Compound & Space group & Case & Method & First inflection point of the O K-edge with a full core hole [eV] & Energy of the first absorption maximum at the oxygen K edge in the full-core-hole (FCH) approximation [eV] & Absorption cross-section at the first O K-edge peak with a full core hole [Mb] & O K-edge XAS energy at maximum intensity, E_max (FCH) [eV] \\
\hline
O8P2Pb3 & C2/c & element: O, hole: whole & r2SCAN, with a whole hole & 532.8 & 534.0 & 0.782 & 537.2 \\